Calculated properties

Crystal & Space group & Case & Method & Remark & Result \\
\hline
UIrSn & P-62m & - & DFT (LDA) & - & DOS within ~0.2 eV of EF 1.951 states/eV per atom; degree of spin polarisation around EF 87.54 %; largest local magnetic moment (spin contribution) 1.831 μ_B \\
orthorhombic Pd₆CuAl₂ intermetallic & Fmmm, No. 69 & (0 0 1) facet, 12.1 Å slab & HSE03 & - & DOS within ~0.2 eV of EF 0.232 states/eV per atom \\
ScZr₂Zn₆ intermetallic & - & thin film exposing the (101̄0) face, t_film ≈ 13 Å, surface ∥ parent {11-20}_hex, In replacing the outermost Zn & HISS & - & DOS within ~0.2 eV of EF 0.498 states/eV per atom \\
Ti5CuAl4 & P4/mmm & - & DFT (LDA) & - & DOS within ~0.2 eV of EF 0.888 states/eV per atom \\
AgCu5Zn4 & P4/mmm & (110) surface, 8.3 Å film & GAM & doubtful: the cells may differ in a second way, such as a distortion that only some of them made, so their differences needn't come from the stated change & DOS within ~0.2 eV of EF 0.333 states/eV per atom \\
tetragonal Y₄ZnAl₃ intermetallic & P4/mmm, No. 123 & (1 1 0) facet, 7.5 Å slab & DFT (PBEsol) & doubtful & DOS within ~0.2 eV of EF 1.017 states/eV per atom \\
tetragonal gadolinium cobalt boride (GdCo₂B₂) & I4/mmm, No. 139 & - & hybrid DFT (HSE06) & - & DOS within ~0.2 eV of EF 0.235 states/eV per atom; degree of spin polarisation around EF 13.47 %; largest local magnetic moment (spin contribution) 7.100 μ_B \\
tetragonal Zr₅RhZn₄ intermetallic & P4/mmm, No. 123 & (1 1 0) facet, 9.4 Å slab & r²SCAN+SOC & - & DOS within ~0.2 eV of EF 0.855 states/eV per atom \\
Ru2Pt2NiAl5 & P4/mmm & (110) surface, 6.4 Å film & DFT (r2SCAN) & doubtful & DOS within ~0.2 eV of EF 0.392 states/eV per atom \\
FeCo2Ni & R3m & - & BLYP & - & DOS within ~0.2 eV of EF 0.950 states/eV per atom; mean Fermi speed 2.968 10⁵ m/s; degree of spin polarisation around EF -63.18 %; largest local magnetic moment (spin contribution) 2.492 μ_B \\
tetragonal Nb₂MoZn intermetallic & P4/mmm, No. 123 & - & r²SCAN+SOC & - & DOS within ~0.2 eV of EF 0.453 states/eV per atom; mean Fermi speed 4.289 10⁵ m/s \\
rhombohedral hafnium zirconium niobium nitride (HfZr₂NbN₄) & R3̄m, No. 166 & - & TM & - & DOS within ~0.2 eV of EF 0.358 states/eV per atom \\
tetragonal RhAuIn₄ intermetallic & P4/mmm, No. 123 & (1 0 1) facet, 11.1 Å slab & DFT (PBEsol) & - & DOS within ~0.2 eV of EF 0.520 states/eV per atom \\
Mg₅PdAg₄ intermetallic & - & thin film exposing the (101) face, ~13 Å slab cut parallel to {510} of the cubic parent structure, with Au occupying the outermost Ag sites & vdW-DF2 & - & DOS within ~0.2 eV of EF 0.327 states/eV per atom \\
hexagonal SrAgIn intermetallic & P6̄2m, No. 189 & (101̄0) facet, 13.5 Å slab & HISS & - & DOS within ~0.2 eV of EF 0.507 states/eV per atom \\
MgScS2 & R-3m & (11-20) surface, 7.2 Å film & r²SCAN+rVV10 & - & DOS within ~0.2 eV of EF 0.714 states/eV per atom \\
hexagonal YRhIn intermetallic & P6̄2m, No. 189 & (101̄0) facet, 12.8 Å slab & DFT (LDA) & - & DOS within ~0.2 eV of EF 0.699 states/eV per atom \\
orthorhombic V₃CrMn intermetallic & Cmcm, No. 63 & - & r²SCAN+rVV10 & - & DOS within ~0.2 eV of EF 0.647 states/eV per atom \\
LaPt intermetallic & - & thin film exposing the (110) face, thickness ≈ 13 Å, Sc substituted for the outermost La & hybrid DFT (HSE06) & - & DOS within ~0.2 eV of EF 0.466 states/eV per atom \\
RhPt3 & R-3m & (11-20) surface, 12.4 Å film & BEEF-vdW & - & DOS within ~0.2 eV of EF 1.866 states/eV per atom \\
orthorhombic Zr₆IrCu₅ intermetallic & Cmmm, No. 65 & (0 1 0) facet, 6.8 Å slab & r²SCAN+SOC & - & DOS within ~0.2 eV of EF 1.196 states/eV per atom \\
orthorhombic Nb₈Fe intermetallic & Fmmm, No. 69 & (0 1 0) facet, 4.8 Å slab & DFT (r2SCAN) & - & DOS within ~0.2 eV of EF 1.051 states/eV per atom \\
cubic molybdenum manganese iridium silicide (MoMnIrSi) & F4̄3m, No. 216 & - & PBEsol+SOC & doubtful & DOS within ~0.2 eV of EF 0.344 states/eV per atom; largest local magnetic moment (spin contribution) 2.576 μ_B; maximum absolute site-resolved orbital moment m_orb 0.056 μ_B \\
monoclinic Ir₈Rh₂Co intermetallic & C2/m, No. 12 & (0 0 1) facet, 11.6 Å slab & hybrid DFT (HSE06) & - & DOS within ~0.2 eV of EF 0.632 states/eV per atom; degree of spin polarisation around EF -3.32 %; largest local magnetic moment (spin contribution) 2.345 μ_B \\